Simulation summary

1. Ti4Ir5Al in P4/mmm: DFT-r2SCAN colour CIELAB (L*) 73, colour CIELAB (a*) -1, colour CIELAB (b*) -6, colour CIELAB (C*) 6
2. LaFeCoB2 in I-4m2: DFT-r2SCAN colour CIELAB (L*) 72, colour CIELAB (a*) 4, colour CIELAB (b*) 7, colour CIELAB (C*) 8